When Ta3VB4 (Pmm2) is calculated with r2SCAN meta-GGA, the mean atomic volume is 10.7 A^3/atom. We ran DFT-LDA on Al6Ru2Mo (Fmmm) and found that its theoretical electronic band gap is 0.00 eV. When PbRhZrLi (F-43m) is calculated with r2SCAN meta-GGA, the formation enthalpy is -0.62 eV/atom. We ran HISS on PtPdFe4B4 (P4/m) (spin polarisation off) (remark: doubtful: it includes the strain energy of another functional's geometry) and found that its energy relative to the ferromagnetically initialized state is 1743 meV per Fe atom.